Nb₂Fe in I4/mcm was studied in HISS (remark: without LO-TO splitting), where its highest phonon wavenumber at q = 0 (without LO–TO splitting) equals 337 cm^-1.